Q: What does HSE06-D3(BJ)//r²SCAN+rVV10 with a CCSD(T) cluster correction give for the etch step (*O)3Si(OCH3) + HF(g) + H2O(g) → (*O)3SiF + CH3OH(g) + H2O(g) (HF replacing OCH3, with H2O as the proton's relay) on α-cristobalite SiO2(101) with 4.9 single silanols per nm² (1.63 nm² cell) (remark: not checked against measurements)?
A: The co-adsorption energy of the two reactant molecules (negative if bound) is -1.27 eV, the overall reaction energy (isolated reactants to isolated products) is -0.16 eV, the reaction energy ΔE_r (free reactants to adsorbed products, desorption excluded) is -1.15 eV and the energy to remove the two co-adsorbed product molecules to the gas phase is 0.99 eV.

Task: estimate the r²SCAN+rVV10 result for the etch step (*N)3Si(NH2) + HF(g) + NH3(g) → (*N)2SiF(NH2) + *NH + NH3(g) (HF breaking the Si-N back bond, with NH3 as the proton's relay) on a-Si3N4 with 4.3 NH2/nm² and 4.3 NH/nm² (at the silicon atom originally bound to nitrogen at 1.72, 1.75, 1.77 and 1.77 Å, with the 1.77 Å bond being cleaved, 1.16 nm² slab model) (remark: not checked against measurements; one patch of a glass that a learned potential made; one site of one small amorphous model; the surface is metastable, as it has a lower form).
Answer: co-adsorption energy of the two reactant molecules (negative if bound) -1.41 eV

Task: estimate the ωB97M-V//r²SCAN+rVV10 with a CCSD(T) cluster correction result for the etch step (*Si)2(*SiH)SiH + H2O(g) + NH3(g) → (*Si)2(*SiH)Si(OH) + H2(g) + NH3(g) (H2O replacing H, with NH3 as the proton's relay) on Si(100)-(2×1), with one H on each dimer atom (1.18 nm² cell) (remark: not checked against measurements).
Answer: co-adsorption energy of both molecules before reaction (negative if bound) -0.67 eV, overall reaction energy, separated reactants to separated products -0.52 eV, energy of the adsorbed products relative to the separated reactants, before desorption -0.98 eV and co-desorption energy of the two gaseous products 0.46 eV